Within r²SCAN, amorphous 72.2SiO₂-18.3Al₂O₃-9.5TiO₂ (mol%) (remark: a learned potential made the glass) is found to have a total dielectric constant (electronic + ionic) of 5.33.